Within DLPNO-CCSD(T)/CBS//B3LYP-D4 plus ωB97M-V/SMD solvation, OH⁻-induced Si–Si cleavage of Si(OH)F2-SiH3 in water (cluster model for Si) (extra explicit waters: 3, etchant: 1 M, mechanism: associative) (remark: this method missed its lab check) is found to have a ΔG_RC relative to isolated reactants (T = 25 °C) of -34.3 kJ/mol, a G(TS1) − ΣG(isolated reactants) at 25 °C (Si–O bond formation and 2 H transfers) of 25.8 kJ/mol, a Gibbs energy of the addition intermediate at 25 °C measured from the isolated reactants of -48.1 kJ/mol, a Gibbs free energy of TS2 (Si–Si cleavage and H transfer) relative to the separated reactants at 25 °C of 5.6 kJ/mol and a G(product complex) − G(separated reactants) at 25 °C of -163.1 kJ/mol.